cubic yttrium oxide, oxygen self-interstitial complexed with the oxygen self-interstitial, charge +1, spin 1/2, about C1 symmetry, nucleus: O with 4 Y at 2.27 to 2.32 Å, 2.68 Å from the atom with the most spin; PBEsol on HSE06 geometries; isotropic hyperfine parameter a for ¹⁷O: -3.00 MHz; ¹⁷O anisotropic hfi parameter (A∥ − a)/2: -8.60 MHz; ¹⁷O nuclear quadrupole coupling e²Qq/h: -0.91 MHz; Voronoi spin population of the atom: 0.055 electrons
4H-silicon carbide, beryllium incorporated on the silicon sublattice complexed with gallium incorporated on the silicon sublattice, 4H polytype, charge 0, spin 1/2, on the hexagonal site of Si and the hexagonal site of Si, about C1 symmetry, nucleus: Si with 4 C at 1.85 to 1.91 Å, 1.87 Å from the atom with the most spin; HSE (remark: not fully relaxed; probably depends on the cell's size); Voronoi spin population of the atom: 0.003 electrons; net s-electron spin within the atom's projector augmented-wave sphere: -0.002 electrons; local p-channel spin population (PAW-sphere projection): -0.002 electrons; Nd↑ − Nd↓ in the atom's PAW sphere: 0.008 electrons